Q: What does PBEsol give for an I₅InTl₄(010) slab [Immm, orthorhombic] (6.9 Å thin film)?
A: The ionization potential is 4.9 eV.

Task: estimate the r²SCAN+D4 result for a Cd₂MgSSe₂(100) slab [Cmc2₁, orthorhombic] (18.9 Å thin film).
Answer: ionization potential 6.4 eV

Task: estimate the HSE12 result for Pb substituting for Tl in a sheet of CaTlI3 (1 in 6).
Answer: ionization potential 4.6 eV

Task: estimate the HSE06 result for a FTl(010) slab [Pmmn, orthorhombic] (13.3 Å thin film).
Answer: ionization potential 6.2 eV

Task: estimate the HSE06 result for a SeZn(112̄0) slab [R3m, rhombohedral] (4.0 Å thin film).
Answer: ionization potential 6.6 eV
Experiment gives SeZn (phase not stated) an ionisation energy of 6.82 eV (photothreshold).

Q: What does HISS give for a HgMgO₂(001) slab [C2/c, monoclinic] (5.3 Å thin film)?
A: The ionization potential is 7.2 eV.

Task: estimate the SCAN result for a sheet of Ge2Bi2Se5.
Answer: ionization potential 5.6 eV

Q: What does PBEsol give for a NaO(010) slab [Immm, orthorhombic] (12.1 Å thin film)?
A: The ionization potential is 3.7 eV.

Q: What does vdW-DF3-opt2 give for a Ge₂Si(100) slab [P2/m, monoclinic] (10.3-Å-thick slab passivated with hydrogen)?
A: The ionization potential is 4.8 eV.

Task: estimate the HISS result for a PbPo₂Sn(101̄0) slab [R3̄m, rhombohedral] (8.0 Å thin film).
Answer: ionization potential 5.0 eV

Task: estimate the r2SCAN result for the (100) surface of Sr2OTe [Cmcm] (10.6 Å film).
Answer: ionization potential 3.7 eV

Task: estimate the LDA result for the (10-10) surface of KRhTe2 [P-3m1] (17.7 Å film).
Answer: ionization potential 4.1 eV

Q: What does r2SCAN give for an Al₃As₃Ga₂Sb₂(010) slab [Imm2, orthorhombic] (8.3 Å thin film)?
A: The ionization potential is 5.0 eV.

Task: estimate the LDA result for a CaGa₂N₄Si(100) slab [I4̄2m, tetragonal] (7.4 Å thin film).
Answer: ionization potential 5.5 eV

Task: estimate the HISS result for a Cl₂LiO₄Sb₃(110) slab [Amm2, orthorhombic] (7.5 Å thin film).
Answer: ionization potential 7.1 eV

Task: estimate the r²SCAN+SOC result for a m-HfO₂(100) slab (15.1 Å thin film).
Answer: ionization potential 7.5 eV